Cd2TeSe (P-4m2) by DD-RSH-CAM with spin-orbit coupling -> calculated bandgap energy 1.51 eV
In4P6S18 (P21/c) by DD-RSH-CAM with spin-orbit coupling -> calculated bandgap energy 3.04 eV
BeCd4Te5 (I-4) by DD-r²SCANH with spin-orbit coupling -> calculated bandgap energy 2.01 eV
zinc-blende GeSi by r²SCANh -> calculated bandgap energy 1.18 eV [experiment: Si0.5Ge0.5 (alloy, amorphous): optical gap = 1.43 eV (film, hydrogenated a-Si,Ge:H, about 50 at.% Ge, magnetron sputtered, Tauc plot)]
BiAgS2 (Pnma) by hybrid DFT (HSE06) -> calculated bandgap energy 1.70 eV [experiment: BiAgS2 (phase not stated): band gap = 0.9 eV (reflectivity)]
ZrY2O5 (Cmcm) by hybrid DFT (HSE06) -> calculated bandgap energy 5.85 eV
Bi2Se2S (Pnma) by hybrid DFT (HSE06) -> calculated bandgap energy 1.52 eV
In4CdCu (P4/mcc) by r²SCAN+rVV10 -> calculated bandgap energy 0.00 eV
SnCdCu2TeS3 (Cm) by hybrid DFT (HSE06) -> calculated bandgap energy 0.84 eV
InBaF5 (P21/c) by hybrid DFT (HSE06) -> calculated bandgap energy 7.23 eV
AgCd2AlTe4 (I-42m) by hybrid DFT (HSE06) -> calculated bandgap energy 1.77 eV
BeHg2Te3 (Imm2) by hybrid DFT (HSE06) -> calculated bandgap energy 0.99 eV
Cu3SiS4 (I-42m) by DFT (r2SCAN) -> calculated bandgap energy 0.00 eV
Sc5N4 (R-3m) by DFT (r2SCAN) -> calculated bandgap energy 0.00 eV
MgCu2SiTeSe3 (Pmn21) by hybrid DFT (HSE06) -> calculated bandgap energy 1.80 eV
Nb2BaCs2O7 (C2/m) by hybrid DFT (HSE06) -> calculated bandgap energy 3.42 eV